First-principles data

the transition state of the gas-phase reaction Hf(CH3)2Cp2 + C6H5OH → Hf(OC6H5)(CH3)Cp2 + CH4, singlet path; second reactant: a molecular model of a phenolic hydroxyl; surface modeled: an oxidised carbon mask, or a resist
functional: ωB97X-D3(BJ)
Hf-C distance (breaking bond): 2.56 angstrom
Mayer bond order of the breaking Hf–C bond: 0.64
H-O distance (breaking bond): 1.11 angstrom
Mayer bond order of the breaking H–O bond: 0.56
length of the forming Hf–O bond: 2.35 angstrom
Mayer bond order of the incipient Hf···O bond: 0.34

reactant complex of the gas-phase reaction HfCp2Cl2 + Si(OH)(NH2)3 → Hf(OSi(NH2)3)CpCl2 + CpH, singlet; second reactant: a molecular model of a silanol on nitride; surface modeled: silicon nitride
functional: ωB97X-D3(BJ)
Hf–C separation for the bond that undergoes scission in the reaction: 2.48 angstrom
bond order (Mayer) of the Hf–C bond broken on going from reactants to products: 1.91
H–O separation for the bond that undergoes scission in the reaction: 0.97 angstrom
bond order (Mayer) of the H–O bond broken on going from reactants to products: 0.88
Hf–O separation for the bond created by the reaction: 3.82 angstrom
MBO(Hf–O) for the bond formed during the reaction: 0.04

gas-phase reaction HfCpCl3 + cyclo[OSiH2OSiH2] → Hf(OSiH2OSiH2(cyclo[CHCHCHCHCH]))Cl3, second reactant: a molecular model of a siloxane ring of two Si; surface modeled: silica
functional: ωB97X-D3(BJ)
distance in the product between the formerly bonded Hf and C atoms: 3.34 angstrom
Mayer bond order of the broken Hf-C bond in the product: 0.21
length of the new hafnium–oxygen bond in the reaction product: 1.91 angstrom
Mayer bond order (MBO) of the newly formed Hf–O bond in the product: 1.06
length of the new silicon–carbon bond in the reaction product: 1.89 angstrom
Mayer bond order (MBO) of the newly formed Si–C bond in the product: 0.94

an intermediate of the gas-phase reaction Hf(CH3O)3Cp + HOSiH2OSiH2OH → Hf(OSiH2OSiH2OH)(CH3O)3 + CpH, singlet, whose only reacting bonds are the old H-O and the new Hf-O and the new H-C; path: direct proton transfer from the second OH; second reactant: a molecular model of a pair of neighbouring silanols; surface modeled: silica
functional: ωB97X-D3(BJ)
Hf–C separation for the bond that undergoes scission in the reaction: 3.02 angstrom
bond order (Mayer) of the Hf–C bond broken on going from reactants to products: 0.26
H-O distance (shorter bond that the reaction breaks): 0.98 Å
H-O Mayer bond order (shorter bond that the reaction breaks): 0.87
H-O distance (longer bond that the reaction breaks): 2.54 Å
H-O Mayer bond order (longer bond that the reaction breaks): 0.00

transition state of the gas-phase reaction HfCpCl3 + cyclo[NHSiH2NHSiH2] → Hf(cyclo[NSiH2NHSiH2])Cl3 + CpH, singlet path; second reactant: a molecular model of a silazane ring of two Si; surface modeled: silicon nitride
functional: ωB97X-D3(BJ)
Hf-C distance (breaking bond): 2.57 angstrom
Mayer bond order of the breaking Hf–C bond: 0.61
H-N distance (breaking bond): 1.41 angstrom
Mayer bond order of the breaking H–N bond: 0.27
length of the forming Hf–N bond: 2.09 angstrom
Mayer bond order of the incipient Hf···N bond: 0.83

reactant complex of the gas-phase reaction HfCp2Cl2 + SiH(OSiH3)3 → Hf(Si(OSiH3)3)CpCl2 + CpH, singlet; second reactant: a molecular model of a hydride; surface modeled: silica
functional: ωB97X-D3(BJ)
Hf–C separation for the bond that undergoes scission in the reaction: 2.48 angstrom
bond order (Mayer) of the Hf–C bond broken on going from reactants to products: 1.86
H–Si separation for the bond that undergoes scission in the reaction: 1.47 angstrom
bond order (Mayer) of the H–Si bond broken on going from reactants to products: 0.95
Hf–Si separation for the bond created by the reaction: 4.68 angstrom
MBO(Hf–Si) for the bond formed during the reaction: 0.00

gaseous Hf(vinyl)(OMe)3⁺, doublet, cation of: trimethoxo(vinyl)hafnium
functional: ωB97X-D3(BJ)
central atom–ligand distance d(Hf–C): 2.444 angstrom
central atom–ligand distance d(Hf–O): 1.898 angstrom
narrowest C–Hf–O angle: 103 degrees
widest angle at hafnium between Hf–C and Hf–O bonds: 106 degrees
θ_O-Hf-O: 114 degrees

gaseous Hf(tBu)(OMe)3
functional: PBE0-D3(BJ)
interatomic distance between the central hafnium atom and the carbon atom of the ligand: 2.235 angstrom
interatomic distance between the central hafnium atom and the oxygen atom of the ligand: 1.912 angstrom
IAO net atomic charge on the central hafnium atom: 1.50 e
Bader charge of the central Hf atom: 2.54 e

transition state of the gas-phase reaction Hf(CH3O)3Cp + cyclo[NHSiH2NHSiH2] → Hf(cyclo[NSiH2NHSiH2])(CH3O)3 + CpH, singlet path; second reactant: a molecular model of a silazane ring of two Si; surface modeled: silicon nitride
functional: ωB97X-D3(BJ)
Hf-C distance (breaking bond): 2.74 angstrom
Mayer bond order of the breaking Hf–C bond: 0.54
H-N distance (breaking bond): 1.48 angstrom
Mayer bond order of the breaking H–N bond: 0.22
length of the forming Hf–N bond: 2.18 angstrom
Mayer bond order of the incipient Hf···N bond: 0.63

gas-phase reaction Hf(CH3O)(MeCp)2(CH3) + cyclo[OSiH2OSiH2] → Hf(OSiH2OSiH2CH3)(CH3O)(MeCp)2, second reactant: a molecular model of a siloxane ring of two Si; surface modeled: silica
functional: ωB97X-D3(BJ)
Hf–C interatomic distance for the bond that reacts in the first reactant: 2.27 angstrom
MBO of the reacting Hf–C bond in reactant 1: 1.07
Hirshfeld partial charge on the Hf atom of the first reactant: 0.56 e
Si–O bond length (reacting bond, second reactant): 1.68 angstrom
Mayer bond index for the Si-O bond that reacts in the second reactant: 1.06
Hirshfeld atomic charge of Si at the reaction center in reactant 2: 0.5 e

transition state of the gas-phase reaction Hf(CH3)2Cp2 + SiF(OH)(OSiH3)2 → Hf(OSiF(OSiH3)2)(CH3)2Cp + CpH, singlet path; second reactant: a molecular model of a silanol beside a fluoride; surface modeled: silica
functional: ωB97X-D3(BJ)
Hf-C distance (breaking bond): 2.60 angstrom
Mayer bond order of the breaking Hf–C bond: 0.72
H-O distance (breaking bond): 1.24 angstrom
Mayer bond order of the breaking H–O bond: 0.35
length of the forming Hf–O bond: 2.15 angstrom
Mayer bond order of the incipient Hf···O bond: 0.48

the transition state of the gas-phase reaction HfCpCl3 + cyclo[NHSiH2NHSiH2] → Hf(NHSiH2NHSiH2(cyclo[CHCHCHCHCH]))Cl3, singlet path; second reactant: a molecular model of a silazane ring of two Si; surface modeled: silicon nitride
functional: ωB97X-D3(BJ)
remark: another of the model's groups binds in the highest saddle, which may lie too low
Hf-C distance (breaking bond): 2.50 angstrom
Mayer bond order of the breaking Hf–C bond: 0.61
Si-N distance (breaking bond): 1.87 angstrom
Mayer bond order of the breaking Si–N bond: 0.77
length of the forming Hf–N bond: 2.20 angstrom
Mayer bond order of the incipient Hf···N bond: 0.59

transition state of the gas-phase reaction Hf(MeCp)2(CH3)2 + cyclo[NHSiH2NHSiH2] → Hf(cyclo[NSiH2NHSiH2])(MeCp)2(CH3) + CH4, singlet path; second reactant: a molecular model of a silazane ring of two Si; surface modeled: silicon nitride
functional: ωB97X-D3(BJ)
Hf-C distance (breaking bond): 2.62 angstrom
Mayer bond order of the breaking Hf–C bond: 0.66
H-N distance (breaking bond): 1.21 angstrom
Mayer bond order of the breaking H–N bond: 0.37
length of the forming Hf–N bond: 2.30 angstrom
Mayer bond order of the incipient Hf···N bond: 0.47

gas-phase reaction Hf(CH3)2Cp2 + Si(OH)(NH2)3 → Hf(OSi(NH2)3)(CH3)Cp2 + CH4, second reactant: a molecular model of a silanol on nitride; surface modeled: silicon nitride
functional: ωB97X-D3(BJ)
Hf–C interatomic distance for the bond that reacts in the first reactant: 2.25 angstrom
MBO of the reacting Hf–C bond in reactant 1: 1.07
Hirshfeld partial charge on the Hf atom of the first reactant: 0.53 e
H–O bond length (reacting bond, second reactant): 0.96 angstrom
Mayer bond index for the H-O bond that reacts in the second reactant: 0.94

the transition state of the gas-phase reaction Hf(CH3)2Cp2 + cyclo[OSiH2OSiH2] → Hf(OSiH2OSiH2CH3)(CH3)Cp2, singlet path; second reactant: a molecular model of a siloxane ring of two Si; surface modeled: silica
functional: ωB97X-D3(BJ)
Hf-C distance (breaking bond): 2.45 angstrom
Mayer bond order of the breaking Hf–C bond: 0.74
Si-O distance (breaking bond): 1.70 angstrom
Mayer bond order of the breaking Si–O bond: 0.87
length of the forming Hf–O bond: 2.26 angstrom
Mayer bond order of the incipient Hf···O bond: 0.27

gas-phase reaction Hf(CH3)2Cp2 + cyclo[OSiH2OSiH2] → Hf(OSiH2OSiH2(cyclo[CHCHCHCHCH]))(CH3)2Cp, second reactant: a molecular model of a siloxane ring of two Si; surface modeled: silica
functional: ωB97X-D3(BJ)
Hf–C interatomic distance for the bond that reacts in the first reactant: 2.50 angstrom
MBO of the reacting Hf–C bond in reactant 1: 1.67
Hirshfeld partial charge on the Hf atom of the first reactant: 0.53 e
Si–O bond length (reacting bond, second reactant): 1.68 angstrom
Mayer bond index for the Si-O bond that reacts in the second reactant: 1.06
Hirshfeld atomic charge of Si at the reaction center in reactant 2: 0.5 e

product complex of the gas-phase reaction HfCp2Cl2 + HOSiH2OSiH2OH → Hf(OSiH2OSiH2OH)CpCl2 + CpH, singlet; second reactant: a molecular model of a pair of neighbouring silanols; surface modeled: silica
functional: ωB97X-D3(BJ)
Hf–C separation for the bond that undergoes scission in the reaction: 3.39 angstrom
bond order (Mayer) of the Hf–C bond broken on going from reactants to products: 0.17
H–O separation for the bond that undergoes scission in the reaction: 2.64 angstrom
bond order (Mayer) of the H–O bond broken on going from reactants to products: 0.00
Hf–O separation for the bond created by the reaction: 1.98 angstrom
MBO(Hf–O) for the bond formed during the reaction: 0.93

gas-phase reaction Hf(CH3)2Cp2 + C6H5OH → Hf(OC6H5)(CH3)Cp2 + CH4, second reactant: a molecular model of a phenolic hydroxyl; surface modeled: an oxidised carbon mask, or a resist
functional: ωB97X-D3(BJ)
Hf–C interatomic distance for the bond that reacts in the first reactant: 2.25 angstrom
MBO of the reacting Hf–C bond in reactant 1: 1.07
Hirshfeld partial charge on the Hf atom of the first reactant: 0.53 e
H–O bond length (reacting bond, second reactant): 0.96 angstrom
Mayer bond index for the H-O bond that reacts in the second reactant: 0.96

gaseous HfMe(NMe2)⁺, doublet, cation of: (dimethylamido)(methyl)hafnium
functional: ωB97X-D3(BJ)
central atom–ligand distance d(Hf–C): 2.149 angstrom
Hf–N distance: 1.944 angstrom
∠C–Hf–N: 108 degrees

reactant complex of the gas-phase reaction Hf(CH3)2Cp2 + Si(OH)(OSiH3)3 → Hf(OSi(OSiH3)3)(CH3)2Cp + CpH, singlet; second reactant: a molecular model of a lone silanol; surface modeled: silica
functional: ωB97X-D3(BJ)
Hf–C separation for the bond that undergoes scission in the reaction: 2.49 angstrom
bond order (Mayer) of the Hf–C bond broken on going from reactants to products: 1.75
H–O separation for the bond that undergoes scission in the reaction: 0.97 angstrom
bond order (Mayer) of the H–O bond broken on going from reactants to products: 0.88
Hf–O separation for the bond created by the reaction: 4.07 angstrom
MBO(Hf–O) for the bond formed during the reaction: 0.00

transition state of the gas-phase reaction Hf(CH3O)(MeCp)2(CH3) + Si(NH2)4 → Hf(CH3O)(MeCp)2(NH2) + Si(CH3)(NH2)3, singlet path; second reactant: a molecular model of an amino group; surface modeled: silicon nitride
functional: ωB97X-D3(BJ)
remark: another of the model's groups binds in the highest saddle, which may lie too low
Hf-C distance (breaking bond): 2.52 angstrom
Mayer bond order of the breaking Hf–C bond: 0.65
Si-N distance (breaking bond): 1.78 angstrom
Mayer bond order of the breaking Si–N bond: 0.96
length of the forming Hf–N bond: 2.35 angstrom
Mayer bond order of the incipient Hf···N bond: 0.51

transition state of the gas-phase reaction Hf(CH3O)3Cp + HOSiH2OSiH2OH → Hf(OSiH2OSiH2OH)(CH3O)3 + CpH, singlet path; second reactant: a molecular model of a pair of neighbouring silanols; surface modeled: silica
functional: ωB97X-D3(BJ)
remark: another of the model's groups binds in the highest saddle, which may lie too low
Hf-C distance (breaking bond): 2.69 angstrom
Mayer bond order of the breaking Hf–C bond: 0.51
H-O distance (breaking bond): 1.25 angstrom
Mayer bond order of the breaking H–O bond: 0.36
length of the forming Hf–O bond: 2.16 angstrom
Mayer bond order of the incipient Hf···O bond: 0.53

metathesis reaction HfCl₄ + Al(CH₃)₃ → Hf(CH₃)Cl₃ + Al(CH₃)₂Cl in the gas phase
functional: ωB97X-D3(BJ)
Hf-C bond length in the first product (bond formed by the reaction): 2.17 angstrom
MBO of the newly formed Hf–C bond in product 1: 1.10
net atomic charge of Hf in the first product by Hirshfeld partitioning: 0.68 e
r(Al–Cl) for the bond formed in the second product: 2.11 angstrom
Mayer bond order of the second product's new aluminum–chlorine bond: 1.14
partial atomic charge of aluminum in the second product (Hirshfeld method): 0.58 e

transition state of the gas-phase reaction HfCpCl3 + Si(NH2)4 → Hf(NHSi(NH2)3)Cl3 + CpH, singlet path; second reactant: a molecular model of an amino group; surface modeled: silicon nitride
functional: ωB97X-D3(BJ)
remark: another of the model's groups binds in the highest saddle, which may lie too low
Hf-C distance (breaking bond): 2.63 angstrom
Mayer bond order of the breaking Hf–C bond: 0.61
H-N distance (breaking bond): 1.44 angstrom
Mayer bond order of the breaking H–N bond: 0.30
length of the forming Hf–N bond: 2.17 angstrom
Mayer bond order of the incipient Hf···N bond: 0.74